compound	case	theory	result
HCl-modified Si(100) (0.8 HCl nm⁻² added to the bare p(2×2) buckled-dimer surface)	recoil ejection of Cl from the surface, outward normal impulse on an outermost chlorine atom bound to 1 surface silicon atom, recoil energy 5.064 eV, one trajectory in a 1.18 nm² simulation cell at 0 K	r2SCAN molecular dynamics	magnetic moment from the spin density inside the Cl's atomic spheres at a simulation time of 10.14 fs 0.00 μ_B; magnetic moment from the spin density inside the Cl's atomic spheres at a simulation time of 22.36 fs 0.00 μ_B; magnetic moment from the spin density inside the Cl's atomic spheres at a simulation time of 35.56 fs 0.00 μ_B; magnetic moment from the spin density inside the Cl's atomic spheres at a simulation time of 53.16 fs 0.28 μ_B; magnetic moment from the spin density inside the Cl's atomic spheres at a simulation time of 75.16 fs 0.40 μ_B
α-cristobalite SiO2(101) with 4.9 single silanols per nm², then modified (added HCl: 0.6 per nm²)	recoil ejection of Cl from the surface, kick along the outward normal to the Cl atom, which has 1 Cl-Si bond to the surface and lies 1.59 Å below the highest atom, 1.63 nm² cell at 0 K, one trajectory after a recoil of 6.793 eV	r2SCAN molecular dynamics	magnetic moment from the spin density inside the Cl's atomic spheres at a simulation time of 8.79 fs 0.00 μ_B; magnetic moment from the spin density inside the Cl's atomic spheres at a simulation time of 19.29 fs 0.00 μ_B; magnetic moment from the spin density inside the Cl's atomic spheres at a simulation time of 31.29 fs 0.00 μ_B; magnetic moment from the spin density inside the Cl's atomic spheres at a simulation time of 44.79 fs 0.32 μ_B; magnetic moment from the spin density inside the Cl's atomic spheres at a simulation time of 61.29 fs 0.30 μ_B; magnetic moment from the spin density inside the Cl's atomic spheres at a simulation time of 80.79 fs 0.34 μ_B